With DFT (PBEsol), we obtain for the (001) surface of beta-tin Si [I41/amd] (6.6 Å film) an E_vac − EF of 4.47 eV. When Si (Fd-3m) is measured, the work function is 4.8 eV (single crystal, (001) face, clean 2x1 reconstructed surface, doping below 1e18 cm-3, photoemission yield spectroscopy).
Calculations on a (010)-oriented surface of zirconium titanium silicide ZrTiSi2 [Pmc2_1] (5.1 Å thick) with DFT (PBE) yield an E_vac − EF of 4.01 eV.
Calculations on a (010)-oriented surface of CuSn4 intermetallic [Ccce] (6.0 Å thick) with PBE+D3(BJ) yield an E_vac − EF of 3.76 eV.
With DFT (PBEsol), we obtain for a (100)-oriented surface of scandium indium nitride ScInN2 [C2/m] (4.8 Å thick) an E_vac − EF of 3.33 eV.
Calculations on the (001) surface of TiGeSi [C2/c] (4.3 Å film) with r²SCAN+rVV10 yield an E_vac − EF of 3.93 eV.
With DFT (PBE), we obtain for a (0001) film of TaMo4 (about 14 Å thick ({111} on the underlying cubic axes), with Re for the outermost Mo) an E_vac − EF of 4.52 eV.
With r2SCAN meta-GGA, we obtain for a gallium-for-germanium substitution in a sheet of GeS2 (with 25% gallium) an E_vac − EF of 6.20 eV.
With SCAN, we obtain for a (001) film of Ta (about 10 Å thick) an E_vac − EF of 3.80 eV.